Computed values

Calculations on the lanthanum copper sulfide LaCuS₂ (R3̄m) with HSE12 yield a theoretical smallest direct gap of 4.039 eV.